| Compound | Space group | Method | Shortest distance from Re to its first shell of neighbours [Å] | Longest distance from Re to its first shell of neighbours [Å] |
|---|---|---|---|---|
| Mo4ReS9Te | Cm | rVV10 | 2.407 | 2.429 |